{"formula": "α-cristobalite SiO2(101) with 4.9 single silanols per nm²", "case": "reaction O-Si(SiCl3)Cl2* + NH3 → O-SiCl2(NH2)* + SiHCl3 (co-reactant's ligand exchange; following O-H* + Si2Cl6 → O-Si(SiCl3)Cl2* + HCl; the grafted Si is bonded to one O of the surface; SiCl3 = trichlorosilyl), 1.63 nm² cell", "xc": "HSE06-D3(BJ)//r2SCAN+rVV10 with a ωB97M-V cluster correction", "remark": "r2SCAN+rVV10 missed its lab check on barriers", "activation barrier (from the adsorbed state) [eV]": 1.03, "transition-state energy (relative to the separated reactants) [eV]": 0.38, "reverse barrier (from the adsorbed products) [eV]": 1.55}
{"formula": "Ge(100)-(2×1):H with one H per dimer atom", "case": "etch step (*Ge)2(*GeH)Ge(OCH3) + HCl(g) → (*Ge)2GeCl(OCH3) + *GeH2 (HCl breaking the Ge-Ge dimer bond), A_cell = 1.28 nm²", "xc": "HSE06-D3(BJ)//r2SCAN+rVV10", "remark": "r2SCAN+rVV10 missed its lab check on barriers; a proton is already shared or passed in the adsorbed state", "activation barrier (from the adsorbed state) [eV]": 1.65}